First-principles data

With HSE06 hybrid DFT, we obtain for LiBC [P63/mmc] a computed minimum vertical gap between the valence and conduction bands of 1.95 eV.